Computed values

compound & system & theory & remark & result \\
\hline
decomposition of *(CH3)2NNH2 to *N(CH3)2 and *NH2 on C6H6-modified Mo(110) (C6H6 coverage 1.7 nm⁻²) & 1.75 nm² of surface per periodic cell & harmonic transition-state theory on rev-vdW-DF2 & this method missed its lab check on clean surfaces' barriers; may be too fast, as any rise to the separated fragments isn't counted & log10 of the rate constant of the forward reaction in s⁻¹ at 200 °C 11.5; log10 of the rate constant of the forward reaction in s⁻¹ at 300 °C 11.9; log10 of the rate constant of the forward reaction in s⁻¹ at 400 °C 12.1 \\
HCHO* → HCO* + H* on Rh(111) precovered with 9.9 CO/nm² & 1.01 nm² of surface per periodic cell & harmonic transition-state theory on RPBE//rev-vdW-DF2 & the barrier may be too high, as the path starts above the reactants' lowest state; the reactant is unbound in this method, so this means little & log10 of the rate constant of the forward reaction in s⁻¹ at 200 °C 5.6; log10 of the rate constant of the forward reaction in s⁻¹ at 300 °C 6.7; log10 of the rate constant of the forward reaction in s⁻¹ at 400 °C 7.5 \\
reaction Si2Cl6* → 2 SiCl3* on Ni/Si-terminated NiSi(111) precovered with 1.9 Me-amd per nm² & 1.54 nm² cell, Me-amd: N,N'-dimethylacetamidinate & harmonic transition-state theory on r2SCAN+rVV10//rev-vdW-DF2 & the same calculation in rev-vdW-DF2 missed its lab check on clean surfaces' barriers; the search may have missed a lower arrangement of the layer; only an estimate, as no saddle converged; may be too fast, as any rise to the separated fragments isn't counted & log10 of the rate constant of the forward reaction in s⁻¹ at 200 °C 3.4; log10 of the rate constant of the forward reaction in s⁻¹ at 300 °C 4.9; log10 of the rate constant of the forward reaction in s⁻¹ at 400 °C 6.0; log10(reaction probability per collision from the gas) at 300 °C, site blocking by the layer ignored -6.3 \\
the reaction HfCp(NH)* → Hf(Cp)* + NH* on Hf/N-terminated HfN(100) & - & harmonic transition-state theory on RPBE//rev-vdW-DF2 & - & log10 of the rate constant of the forward reaction in s⁻¹ at 200 °C -9.8; log10 of the rate constant of the forward reaction in s⁻¹ at 300 °C -5.8; log10 of the rate constant of the forward reaction in s⁻¹ at 400 °C -3.0; base-10 logarithm of the per-site reverse rate constant in s⁻¹ at 300 °C and unit coverages 7.0 \\
the reaction TiF4* → TiF3* + F* on Al-terminated Al3Ti(110) precovered with 5.7 C2H5 per nm² & 1.4 nm² cell & harmonic transition-state theory on optB88-vdW//rev-vdW-DF2 & the same calculation in rev-vdW-DF2 missed its lab check on clean surfaces' barriers; the surface itself rearranges; the layer rearranges into a higher form than its reference, and a lower one may exist; an adsorbed state may be short-lived; the barrier may be too high, as the path starts above the reactants' lowest state; the saddle has no imaginary mode on a rigid slab; may be too fast, as any rise to the separated fragments isn't counted & log10 of the rate constant of the forward reaction in s⁻¹ at 200 °C 4.3; log10 of the rate constant of the forward reaction in s⁻¹ at 300 °C 5.7; log10 of the rate constant of the forward reaction in s⁻¹ at 400 °C 6.8 \\
H2O* → OH* + H* on Ru(0001) precovered with 9.8 CO/nm² & 1.02 nm² of surface per periodic cell & harmonic transition-state theory on optB88-vdW//rev-vdW-DF2 & the same calculation in rev-vdW-DF2 missed its lab check on clean surfaces' barriers & log10 of the rate constant of the forward reaction in s⁻¹ at 200 °C 0.4; log10 of the rate constant of the forward reaction in s⁻¹ at 300 °C 2.6; log10 of the rate constant of the forward reaction in s⁻¹ at 400 °C 4.2; base-10 logarithm of the per-site reverse rate constant in s⁻¹ at 300 °C and unit coverages 1.6 \\
the reaction Ni(cyclo[C(CHCH3)CHCHCHCH])(EtCp)* → Ni(EtCp)* + cyclo[C(CHCH3)CHCHCHCH]* on Al-terminated NiAl(100) & - & harmonic transition-state theory on r2SCAN+rVV10//rev-vdW-DF2 & the same calculation in rev-vdW-DF2 missed its lab check on barriers; a bond is so stretched that an adsorbate may be little more than its pieces & log10 of the rate constant of the forward reaction in s⁻¹ at 200 °C 4.1; log10 of the rate constant of the forward reaction in s⁻¹ at 300 °C 5.5; log10 of the rate constant of the forward reaction in s⁻¹ at 400 °C 6.4 \\
the reaction Cu(hfac)(cod)* → Cu(cyclo[CCH2CH2CHCHCH2CH2CH])(hfac)* + H* on Al-terminated θ-CuAl2(001) precovered with 15.9 Al per nm² & 1.83 nm² cell, cod: 1,5-cyclooctadiene, hfac: hexafluoroacetylacetonate & harmonic transition-state theory on r2SCAN+rVV10//rev-vdW-DF2 & the same calculation in rev-vdW-DF2 missed its lab check on clean surfaces' barriers; the surface itself rearranges; may be too fast, as any rise to the separated fragments isn't counted & log10 of the rate constant of the forward reaction in s⁻¹ at 200 °C -2.1; log10 of the rate constant of the forward reaction in s⁻¹ at 300 °C 0.4; log10 of the rate constant of the forward reaction in s⁻¹ at 400 °C 2.2; log10 of the reactive sticking coefficient at 300 °C 0.0 \\
the reaction Co(tmeda)Cl2* → Co(tmeda)Cl* + Cl* on Co/Si-terminated CoSi2(110) & tmeda: tetramethylethylenediamine & harmonic transition-state theory on r2SCAN+rVV10//rev-vdW-DF2 & the same calculation in rev-vdW-DF2 missed its lab check on barriers & log10 of the rate constant of the forward reaction in s⁻¹ at 200 °C 13.0; log10 of the rate constant of the forward reaction in s⁻¹ at 300 °C 13.1; log10 of the rate constant of the forward reaction in s⁻¹ at 400 °C 13.1; base-10 logarithm of the per-site reverse rate constant in s⁻¹ at 300 °C and unit coverages 6.9; log10 of the reactive sticking coefficient at 300 °C 0.0 \\
dissociation of Al(N(CH3)2)3Cl* into Al(N(CH3)2)2Cl* and N(CH3)2* on Al-terminated Ni2Al3(10-11) & - & harmonic transition-state theory on optB88-vdW//rev-vdW-DF2 & the same calculation in rev-vdW-DF2 missed its lab check on barriers & log10 of the rate constant of the forward reaction in s⁻¹ at 200 °C 7.5; log10 of the rate constant of the forward reaction in s⁻¹ at 300 °C 8.5; log10 of the rate constant of the forward reaction in s⁻¹ at 400 °C 9.3; base-10 logarithm of the per-site reverse rate constant in s⁻¹ at 300 °C and unit coverages -1.1 \\
reaction Ir(cod)(Cp)* + O* → Ir(cod)* + cyclo[CH(O)CHCHCHCH]* on Ir(211) & cod: 1,5-cyclooctadiene & harmonic transition-state theory on r2SCAN+rVV10//rev-vdW-DF2 & the same calculation in rev-vdW-DF2 missed its lab check on barriers; an adsorbate's ring lies on the surface, and has nearly left its metal; the saddle is only one stage's, and another may be higher; the barrier may be far too high, as the path may not begin at the reactant's lowest pose; DFT didn't follow the whole path & log10(kf/s⁻¹) at 200 °C, per site at unit coverages -17.7; log10(kf/s⁻¹) at 300 °C, per site at unit coverages -12.5; log10(kf/s⁻¹) at 400 °C, per site at unit coverages -8.9 \\
dissociation of adsorbed Si3H8 into adsorbed SiH3SiH2SiH2 and H on Br-covered, Si-terminated tetragonal MoSi2(112) (6.5 Br nm⁻²) & 1.24 nm² of surface per periodic cell & harmonic transition-state theory on RPBE//rev-vdW-DF2 & the surface itself rearranges; the layer has a lower arrangement that the search missed; the layer rearranges into a higher form than its reference, and a lower one may exist; the reactant is unbound in this method, so this means little & log10 of the rate constant of the forward reaction in s⁻¹ at 200 °C -6.9; log10 of the rate constant of the forward reaction in s⁻¹ at 300 °C -3.7; log10 of the rate constant of the forward reaction in s⁻¹ at 400 °C -1.4 \\
reaction AlH(iPr-amd)* → Al(iPr-amd)* + H* on Al/Cu-terminated η2-CuAl(001) (axes b < c < a) & iPr-amd: N,N'-diisopropylacetamidinate & harmonic transition-state theory on rev-vdW-DF2 & this method missed its lab check on barriers; the barrier may be far too high, as the path may not begin at the reactant's lowest pose & log10 of the rate constant of the forward reaction in s⁻¹ at 200 °C 4.6; log10 of the rate constant of the forward reaction in s⁻¹ at 300 °C 6.7; log10 of the rate constant of the forward reaction in s⁻¹ at 400 °C 8.1; base-10 logarithm of the per-site reverse rate constant in s⁻¹ at 300 °C and unit coverages 10.9 \\
SiBr2Cl_ad → SiBr2_ad + Cl_ad on the (010) facet of ScSi terminated by both Sc and Si (axis lengths c < a < b) & - & harmonic transition-state theory on rev-vdW-DF2 & this method missed its lab check on barriers; the barrier may be too low, as DFT didn't follow the whole path & log10 of the rate constant of the forward reaction in s⁻¹ at 200 °C 11.3; log10 of the rate constant of the forward reaction in s⁻¹ at 300 °C 11.5; log10 of the rate constant of the forward reaction in s⁻¹ at 400 °C 11.6; base-10 logarithm of the per-site reverse rate constant in s⁻¹ at 300 °C and unit coverages 0.3 \\
reaction Ni(CH2CHCH2)2* + H* → Ni(CH2CHCH2)* + CH3CHCH2* on Ni-terminated δ-Ni2Si(100) (axes b < a < c) precovered with 7.6 H per nm² & 1.05 nm² of surface per periodic cell & harmonic transition-state theory on optB88-vdW//rev-vdW-DF2 & the same calculation in rev-vdW-DF2 missed its lab check on clean surfaces' barriers; the layer rearranges into a higher form than its reference, and a lower one may exist; may be too fast, as any rise to the separated fragments isn't counted & log10(kf/s⁻¹) at 200 °C, per site at unit coverages 5.0; log10(kf/s⁻¹) at 300 °C, per site at unit coverages 6.3; log10(kf/s⁻¹) at 400 °C, per site at unit coverages 7.3 \\
the reaction H2* → 2 H* on Ru/Si-terminated CsCl-type RuSi(110) precovered with 6.2 P per nm² & 0.97 nm² cell & harmonic transition-state theory on r2SCAN+rVV10//rev-vdW-DF2 & the same calculation in rev-vdW-DF2 missed its lab check on clean surfaces' barriers & log10 of the rate constant of the forward reaction in s⁻¹ at 200 °C 3.7; log10 of the rate constant of the forward reaction in s⁻¹ at 300 °C 4.9; log10 of the rate constant of the forward reaction in s⁻¹ at 400 °C 5.8; base-10 logarithm of the per-site reverse rate constant in s⁻¹ at 300 °C and unit coverages 6.5; log10 of the reactive sticking coefficient at 300 °C -6.7 \\